Q: What does PBEsol0 give for Rb2AlInBi2H2 (Pm) (remark: doubtful: it includes the strain energy of another functional's geometry)?
A: The mixing enthalpy with respect to P3m1 RbInBiH and P3m1 RbAlBiH is 2.132 meV atom⁻¹.

Q: What does r²SCAN give for tetragonal Rh5Pt(110) surface (#123) (7.6 Å thick layer)?
A: The ⟨dNN⟩ is 2.638 Å, the vertical distance between the film's topmost and bottommost nuclei is 5.710 Å and the smallest interatomic separation is 2.605 Å.

Task: estimate the SCAN result for MgHfO3 (R-3).
Answer: cell volume per atom 11.2 Å³/atom

Task: estimate the PBEsol result for the (110) surface of ZrGe (Pnma) (3.4 Å film).
Answer: electronic density of states near the Fermi level (within about 0.2 eV) 0.942 states/eV per atom